Simulation summary

Crystal	System	Method	Remark	Result
hydrogen-containing Σ = 3 (112)[1-10] symmetrical tilt boundary in face-centred cubic Rh	at interstitial sites, 1.41 atoms nm⁻² of solute	r2SCAN	-	minimum H-Rh distance 1.82 Å; net Bader charge of the H solute atom -0.12 e; normal expansion relative to the clean grain boundary 0.03 Å
silanol-terminated SiO2(101) in the α-cristobalite structure, αOH = 4.9 OH/nm² (single silanols only)	reaction O-Sn(NMe2)3* + H2O → O-Sn(NMe2)2(OH)* + HNMe2 (co-reactant's ligand exchange; following O-H* + Sn(NMe2)4 → O-Sn(NMe2)3* + HNMe2; the grafted Sn is bonded to one O of the surface), A = 1.63 nm² per surface cell	HSE06-D3(BJ)//r2SCAN+rVV10	not checked against measurements	binding energy before reaction (negative if bound) -0.73 eV; reaction energy from separated reactants to separated products -0.04 eV; reaction energy ΔE, separated reactants → separated products, at the most favorable site found -0.24 eV; reaction energy excluding product desorption (separated reactants to adsorbed products) -0.68 eV; product desorption energy 0.64 eV
sp²-bonded amorphous phase of BN	reaction B-N + H2 → B-H + H-N of one molecule with one B-N bond, one representative bond, d(B–N) = 1.45 Å, forming ∠B–N–B = 116° and 130°, attacked B bound to 3 N, leaving N to 3 B	r2SCAN on r2SCAN+rVV10 geometries	not checked against measurements; the glass is a bond-switching model	pre-reaction complex (PRC) formation energy from the free gas molecule and the empty glass host 1.39 eV
baddeleyite (ZrO2)	tellurium substituting for oxygen, 4-fold Zr-coordinated O site, mean distance 2.21 Å, total magnetic moment 1 μB for q = +5 and 0 μB for q = +4, metastable configuration for q = +5	DD-r2SCAN	it has rearranged away from the named sites; one charge is never the lowest (negative U); an unsure charge correction; the host also self-traps holes; such barriers missed their lab check, and real ones can be far lower	ΔEb for hole capture, q = +4 (classical, from potential energy curves along the configuration coordinate) 0.03 eV; Marcus-theory energy barrier to hole capture, initial charge +4 0.01 eV
amorphous HfO2, initial OH coverage 6.7 nm⁻², adsorbed HF amount 1.7 nm⁻²	removal of one surface atom as H2O(g), surface area of 1.20 nm² per cell	rev-vdW-DF2//r2SCAN+rVV10	not checked against measurements; a rebuilt layer, which a real surface needn't reach; an upper bound; one patch of a glass that a learned potential made	lowest-energy removal cost among the sites examined, any ligands taken off the surface 1.44 eV
SiO2 on (001) silicon (model 2)	Si dangling bond (backed by three Si, a centre of the Pb family) (charge -1; 1.2 Å into the Si from the interface; nearest its centre are Si at 0.0 Å, Si at 2.3 Å and Si at 2.3 Å) in a stack	PBEsol on HSE06 geometries	atoms' shifts narrowly missed their lab check; one small model of the interface	average initial-state O 1s BE shift due to the defect for 2 atoms 3.3 Å from its center -0.55 eV; initial-state O 1s BE with the defect minus that without it, for one atom 3.5 Å from the defect center -0.35 eV; initial-state Si 2p BE with the defect minus that without it, for one atom 3.6 Å from the defect center -0.28 eV; initial-state Si 2p BE with the defect minus that without it, for one atom 3.7 Å from the defect center -0.40 eV; initial-state Si 2p BE with the defect minus that without it, for one atom 3.8 Å from the defect center -0.31 eV; initial-state Si 2p BE with the defect minus that without it, for one atom 3.9 Å from the defect center -0.32 eV
amorphous InGaZnO_x (In/Ga/Zn molar ratio 4/2/3)	In atom (bonded to 6 O; 2.50 Å from the defect) at interstitial H (charge -1; as a hydroxyl; nearest metals In at 2.4 Å, In at 2.5 Å, Ga at 2.9 Å, Ga at 2.9 Å and In at 3.1 Å)	LAK on r2SCAN geometries	such values missed their lab check, which had only other elements; a learned potential made the glass; it may ionize in a larger cell; metals trap two of the electrons, and in HSE06 such forms are almost never as stable as charge +1; includes a lasting rearrangement of the glass	¹¹⁵In nuclear quadrupole coupling constant (C_Q) 181 MHz
K + Ca system (two neutral atoms in free space)	lowest-energy state found, zero impact parameter, as a function of c.m. collision energy	scalar-relativistic r2SCAN	not checked against measurements	distance of closest approach at 1000 eV 0.4735 Å; distance of closest approach at 3000 eV 0.3079 Å
reaction EtCpH* → (EtCp)* + H* on Ni/Si-terminated NiSi(111)	EtCpH: 1-ethylcyclopentadiene	optB88-vdW//rev-vdW-DF2	the same calculation in rev-vdW-DF2 missed its lab check	activation barrier relative to the adsorbed reactant 0.69 eV; TS energy vs. gas-phase reactant -1.33 eV
bulk fluorite-type NiSi2	free of mechanical stress	r2SCAN+rVV10	not checked against measurements	lattice constant a 5.373 Å
InCl2⁻ formation by gas-phase elimination of atomic I from InCl2I⁻	-	ωB97M-V//ωB97X-D3(BJ)	not checked against measurements	dissociation energy D_0 1.68 eV
arsenic incorporated at one Sc lattice site 4.8 Å beneath the ScSi(010) surface (Sc-terminated)	axes c < a < b	r2SCAN+rVV10 on rescaled rev-vdW-DF2 geometries	the same calculation in rev-vdW-DF2 missed its lab check on pure metals	energy change on replacing one scandium atom with arsenic drawn from gaseous AsH3 less 3/2 H2, the removed atom going to solid scandium 2.53 eV
amorphous InGaZnO_x (In/Ga/Zn molar ratio 4/1/1)	O atom (neighbours In at 2.14 Å (which has 5 O), In at 2.18 Å (5 O), In at 2.22 Å (4 O), In at 2.23 Å (5 O); 2.48 Å from the defect) at an O vacancy (charge 0; the missing O was bonded to 3 In; nearest metals In at 1.5 Å, In at 1.9 Å, In at 2.9 Å, In at 3.5 Å and In at 3.7 Å), convolved with a 1 eV broadening function, energies calibrated on the observed peak of ZnO	r2SCAN with a full core hole	not checked against measurements; a learned potential made the glass; the structure isn't a minimum in HSE06	O K-edge σ_abs at peak 1 of 2 1.17 Mb; O K-edge XAS intensity at the top of peak 2 of 2 (as a cross section) 0.78 Mb
the second transition state in the aqueous cleavage of the Si-Br bond of SiH(SiH3)2-Br (a cluster model of silicon after a halogen's etch) by acid hydrolysis with H3O⁺	3 further explicit waters, etchant at 1 mol/L, associative path; at this point: Si-Br breaks and H transfer	B3LYP-D4/C-PCM	-	Si–Br distance to the leaving group 3.045 Å; modulus of the imaginary frequency ωi 541 1/cm
reaction CoCp(CO)* → Co(Cp)* + CO* on Si-terminated CoSi2(111)	-	harmonic transition-state theory on RPBE//rev-vdW-DF2	-	log10 of the rate constant of the forward reaction in s⁻¹ at 200 °C 9.3; log10 of the rate constant of the forward reaction in s⁻¹ at 300 °C 10.0; log10 of the rate constant of the forward reaction in s⁻¹ at 400 °C 10.6; lg(k_rev/s⁻¹) at 300 °C, site-normalised, unit coverages -0.4
tetragonal (P42/nmc) Hf0.5Zr0.5O2 with Dy on 6.25% of the cation sites and compensating vacancies on 1.56% of the O sites	stress-free, one quasi-random Hf15Zr15Dy2O63 cell	HSE06 on r2SCAN+rVV10 geometries	not checked against measurements; 4f levels left out	calculated band gap (counting any defect levels) 5.80 eV